First-principles data

1. gaseous Mo(SiCl3)Cl3: ωB97M-V//ωB97X-D3(BJ) ground-state multiplicity 3
2. gaseous Mo(CO)5(CNMe), CNMe: methyl isocyanide: ωB97M-V//PBE0-D3(BJ) spin multiplicity of the ground state 1
3. gaseous AlMe(NEtMe)⁺, cation of: (ethylmethylamido)(methyl)aluminium: ωB97M-V//ωB97X-D3(BJ) ground-state multiplicity 1
4. gaseous Mn(CO)3⁻, anion of: tricarbonylmanganese: ωB97M-V//ωB97X-D3(BJ) (remark: a ground state's spin is unsure; spin-contaminated) ground-state multiplicity 3
5. gaseous SiF2(SH)⁺, cation of: difluoro(sulfanyl)silicon: ωB97M-V//ωB97X-D3(BJ) ground-state multiplicity 1
6. gaseous ZrF3: ωB97M-V//ωB97X-D3(BJ) ground-state multiplicity 2
7. gaseous Mo(PF3)6: ωB97M-V//PBE0-D3(BJ) spin multiplicity of the ground state 1
8. gaseous WF(OH)⁻, anion of: fluoro(hydroxo)tungsten: ωB97M-V//ωB97X-D3(BJ) ground-state multiplicity 4
9. gaseous MoO2Et⁺, cation of: ethyldioxomolybdenum: ωB97M-V//ωB97X-D3(BJ) ground-state multiplicity 1
10. gaseous Mo(CH3O)(OH)Cl3: ωB97M-V//ωB97X-D3(BJ) ground-state multiplicity 2
11. gaseous PdBr2⁻, anion of: palladium dibromide: ωB97M-V//ωB97X-D3(BJ) ground-state multiplicity 2
12. gaseous TaF3(NH2)⁻, anion of: amidotrifluorotantalum: ωB97M-V//ωB97X-D3(BJ) ground-state multiplicity 1